Si(110) surface with each topmost Si atom capped by one hydrogen atom, reaction Si-H* + Hf(MeCp)2Me(OMe) → Si-Me* + HfH(MeCp)2(OMe) (Hf(MeCp)2Me(OMe) = methoxo(methyl)bis(methylcyclopentadienyl)hafnium), simulation cell cross-section 1.25 nm²
functional: r²SCAN+rVV10
length of the Si-C bond created by the reaction, measured in the product: 1.89 Å